Q: What does LDA on r2SCAN+rVV10 geometries give for a freestanding (111)-oriented HfO2 thin film 8 cation layers thick, cut from the ferroelectric orthorhombic Pca2_1 phase (bulk P along [001], 4 surface oxygen per face per 45 Å² cell replaced, each by 2 fluorine atoms) (remark: not checked against measurements)?
A: The vacuum level difference between the polar faces (positive minus negative) is -1.73 eV.

Q: What does DFT (r2SCAN) give for the V(O)–F(O) center in alpha-quartz O2Si (P3_221, #154) (N↑ − N↓ equivalent to 0 μB at q = +3 and 1 μB at q = +2, higher-lying local minimum at q = +3) (remark: one charge is never the lowest (negative U); the pair isn't bound at some charges; an unsure charge correction; the carrier changes its orbital on the way; one vibration describes it poorly; from an extrapolated curve; such barriers missed their lab check, and real ones can be far lower)?
A: The Marcus barrier for hole capture in charge state +2 is 0.58 eV.